LAK on r2SCAN geometries run on amorphous mixed oxide of indium, gallium and zinc in the atomic proportions 1:3:2, O atom (bonded to 1 Ga and 2 Zn at 1.85 to 1.93 Å), non-defective cell, melt-quench realization 2 (remark: such values missed their lab check; a learned potential made the glass) finished: quadrupole coupling C_Q of ¹⁷O = 3.94 MHz
ωB97M-V//ωB97X-D3(BJ) run on gas-phase ion-pair formation e⁻ + SiH3(OSiMe3) → SiH3⁻ + OSiMe3⁺ (rearranged) + e⁻ (remark: not checked against measurements) finished: thermochemical threshold energy at 0 K = 10.00 eV
hybrid DFT (HSE06) run on zinc-blende InP in F-43m, Al on In's site finished: only stable charge = 0.00 e
DFT (r2SCAN) run on amorphous InGaZnO4 (cooled at 270 K/ps), In atom (bonded to 5 O; to 6 O without the defect; 3.95 Å from the defect) at an O vacancy holding two H (charge +2; as one H on metal and a hydroxyl; the missing O was bonded to 1 In, 1 Ga and 2 Zn; nearest metals Ga at 1.8 Å, Zn at 2.1 Å, In at 2.3 Å, Zn at 2.5 Å and Zn at 3.3 Å) (remark: not checked against measurements; a learned potential made the glass; without the cell's charged background, about 0.2 eV higher per unit of positive charge; with the core hole its sign may differ) finished: initial-state In 1s binding-energy shift (relative to its element's mean in the defect-free film) = 0.13 eV, initial-state In 1s binding-energy shift (relative to the same atom without the defect) = 0.17 eV
RPBE//rev-vdW-DF2 run on cyclo[CH(SiI3)CHCHCHCH]* → Cp(ads) + SiI3* on the Si-terminated (10-12) surface of TaSi2 (remark: not checked against measurements) finished: reaction energy (each species adsorbed separately) = -0.50 eV
rev-vdW-DF2 run on ZrCp(NMe2)3 adsorbed on bare Ti(0001), coverage 0.84 × 10¹⁴ cm⁻², molecular state (remark: the program warned about an electronic state; at best metastable, as a reacted form is lower in r2SCAN+rVV10) finished: shortest bond from adsorbate C to surface Ti = 2.09 Å
RPBE//rev-vdW-DF2 run on surface reaction Co(TMEDA)Cl2(ads) + AlI2(ads) → Co(TMEDA)Cl(ads) + AlClI2(ads) on CoAl(110) with Al/Co termination, tmeda: tetramethylethylenediamine (remark: this method puts whole depositions too far uphill; may include the slab's own magnetism; a bond is so stretched that an adsorbate may be little more than its pieces; an adsorbate has partly split) finished: reaction energy (each species adsorbed separately) = -0.96 eV
DFT (r2SCAN) run on thin melt-quenched SiC film on fcc Cu(100), 45×10¹⁴ atoms/cm² in the layer, 2-sample average, 102 Å² lateral cell (remark: a learned potential made the layer) finished: mean Cu-C bond length between added atoms and the substrate = 2.22 Å, mean Cu-Si bond length between added atoms and the substrate = 2.46 Å
PBE0-D3(BJ)//ωB97X-D3(BJ) run on gaseous AlF2(NH2), name: amidodifluoroaluminium finished: vertical ionization energy = 10.70 eV
r2SCAN+rVV10 run on unsupported 8-cation-layer HfO2 (011) slab cleaved from the monoclinic P21/c phase, after replacement of 3 O with 3 NH per 37 Å² on each of the two surfaces (remark: not checked against measurements) finished: change from the bulk in the spacing between cation layers 1 and 2 (counted from the surface, mean of both faces) = -11.2 %, change from the bulk in the spacing between cation layers 2 and 3 (counted from the surface, mean of both faces) = 1.4 %, change from the bulk in the spacing between cation layers 3 and 4 (counted from the surface, mean of both faces) = -0.4 %, change from the bulk in the spacing between cation layers 4 and 5 (counted from the surface, mean of both faces) = 0.3 %
transition-state theory on PBEsol with r2SCAN+rVV10's prefactor run on Ag monomer on Pt(111) (remark: the same calculation in r2SCAN+rVV10 missed its lab check on barriers; only a scale, as the barrier is under 3 kT) finished: rate per path of hopping in the easiest direction (250 °C) = 8.3e+10 s⁻¹, rate per path of hopping in the easiest direction (400 °C) = 1.6e+11 s⁻¹
RPBE run on hexagonal Ru (elemental ruthenium) in P63/mmc, exchange of a solute Mn atom with a neighboring Ru vacancy, 2.7 Å hop along (1, 1, 0) in fractional coordinates (remark: not checked against measurements) finished: energy barrier = 1.26 eV
PBEsol on r2SCAN+rVV10 geometries run on perovskite BaTiO3 with 1 Al for Ti and 1 Ta for Ti in 8 formula units, lowest arrangement found, stress-free, space group Cm, pseudocubic axes a ≤ b ≤ c (remark: not checked against measurements) finished: mean Born effective charge of Ta along a = 7.95 e, mean Born effective charge of Ta along b = 7.95 e, mean Born effective charge of Ta along c = 6.24 e, mean Born effective charge of Al along a = 4.18 e, mean Born effective charge of Al along b = 4.18 e, mean Born effective charge of Al along c = 3.99 e
detailed balance with unit sticking on rev-vdW-DF2 run on Ti(CH3)Cl3 on Al-terminated γ-TiAl(110) (remark: this method missed its lab check on binding energies) finished: log10 of the desorption rate constant in s⁻¹ (200 °C) = -5.6, log10 of the desorption rate constant in s⁻¹ (300 °C) = -1.4, log10 of the desorption rate constant in s⁻¹ (400 °C) = 1.5
LC-ωPBE-D3(BJ)/SMD//B3LYP-D4 run on Si–N bond cleavage in Si(NHSiH3)(NH2)2-NH2 (silicon nitride cluster model) via acid hydrolysis with aqueous H3O⁺, associative pathway, 3 additional explicit waters, etchant concentration 1 mol/L (remark: this method missed its lab check; in ωB97M-V/SMD it lies below a neighboring minimum, so is no barrier from that side) finished: Gibbs energy of the second transition state relative to the separated reactants (H transfer, 25 °C) = -18.3 kJ/mol, Gibbs energy of the third transition state relative to the separated reactants (2 H transfers, 25 °C) = -6.8 kJ/mol
hybrid DFT (HSE06) run on Al on Zr's site in a stack of monoclinic ZrO2(010) between TiN(001) electrodes, 2.4 Å from the electrode's outer plane at interface 1, at a site bonded to 1 N + 6 O, 9.2×10¹³ per cm² (remark: one site in one model) finished: number of Bader electrons that the electrode gains from the defect = -0.32, Bader charge of the Al atom = 2.59 e
hybrid DFT (HSE06) run on anatase titanium(IV) oxide in I41/amd, Mn at the Ti position (Mn_Ti), most favourable atomic arrangement for each defect charge (remark: the supercell may bias an open shell's anisotropy; a doubtful electronic state; not checked against measurements) finished: transition level above the valence band top at a hydrostatic volume change of -1.5% (0/-1) = 2.481 eV, transition level above the valence band top at -1% strain under uniaxial stress along [100] (0/-1) = 2.410 eV
ωB97X-D3(BJ) run on reactant complex of the gas-phase oxidative addition Rh(C2H4)(acac) + SiH2Cl2 → RhH(SiHCl2)(C2H4)(acac), singlet; acac: acetylacetonate finished: Si-H distance (bond that the reaction breaks) = 1.47 Å, Si-H Mayer bond order (bond that the reaction breaks) = 0.95, Rh-Si distance (bond that the reaction forms) = 3.33 Å, Rh-Si Mayer bond order (bond that the reaction forms) = 0.00, Rh-H distance (bond that the reaction forms) = 3.83 Å, Rh-H Mayer bond order (bond that the reaction forms) = 0.00
scalar-relativistic MP2 run on free pair of neutral rhodium and cesium atoms, lowest-energy state found, with respect to the isolated atoms (remark: not checked against measurements) finished: interaction energy (0.8 Å apart) = 682.6 eV, interaction energy (1 Å apart) = 273.0 eV, interaction energy (1.1 Å apart) = 171.2 eV, interaction energy (1.2 Å apart) = 107.0 eV, interaction energy (1.3 Å apart) = 66.49 eV, interaction energy (1.4 Å apart) = 40.81 eV
r2SCAN on r2SCAN+rVV10 geometries run on (101) face of alpha-cristobalite (SiO2) bearing 4.9 fluorine atoms per square nanometer, Hf atom (bonded to 4 Cl, and to F of the surface) of intact adsorbed HfCl4, 0.61 nm⁻² coverage finished: Bader charge of Hf (ground state) = 2.35 e, Bader charge of Hf (with the core hole, counting its charge) = 2.35 e, adsorbate's gain of Bader electrons with the core hole (which overstates the charge transfer) = 0.05
rev-vdW-DF2//r2SCAN+rVV10 run on Si0.5Ge0.5(100)-(2×1), with one H on each dimer atom, after adsorbing 4.9 HF per nm², 1.23 nm^2 surface supercell (remark: a rebuilt layer, which a real surface needn't reach; one random arrangement of the alloy; r2SCAN+rVV10 missed its lab check on level shifts) finished: shift of the vacuum level from the unmodified surface (against the potential deep in the slab) = 0.45 eV
HSE06 + Boltzmann transport with a constant mean free path run on orthorhombic LuNiGa in Pnma, structure optimized with r2SCAN, axes chosen so that c > a > b (remark: the same calculation in r2SCAN missed its lab check; so anisotropic that a polycrystal's value can lie far from the mean) finished: apparent carrier density from the size of the mean Hall coefficient at 295 K = 2.76 ×10²² cm⁻³, Hall mobility at 295 K per nm of mean free path = 1.50 cm²/(V s)
rev-vdW-DF2 run on reaction Co(CH3C(O)CHC(CH2)O)(acac)* → Co(acac)* + CH3C(O)CHC(CH2)O* on Si-terminated CoSi2(111), acac: acetylacetonate (remark: this method missed its lab check; the barrier may be too low, as DFT didn't follow the whole path; the barrier may be far too high, as the path may not begin at the reactant's lowest pose) finished: activation barrier from the adsorbed reactant = 0.33 eV
HSE06 (relaxed in HSE06) + transition-state theory with r2SCAN prefactors run on oxygen vacancy (V_O) in amorphous indium gallium zinc oxide with In:Ga:Zn = 1:4:1, structure 7, 174 atoms per cell (remark: a learned potential made the glass; not checked against measurements) finished: log10 of the defect's diffusivity in cm²/s (at 100 °C, Fermi level at the conduction band minimum, with trapping at charge 0) = -26.1, log10 of the defect's diffusivity in cm²/s (at 200 °C, Fermi level at the conduction band minimum, with trapping at charge 0) = -20.9, log10 of the defect's diffusivity in cm²/s (at 300 °C, Fermi level at the conduction band minimum, with trapping at charge 0) = -17.5, log10 of the defect's diffusivity in cm²/s (at 400 °C, Fermi level at the conduction band minimum, with trapping at charge 0) = -15.1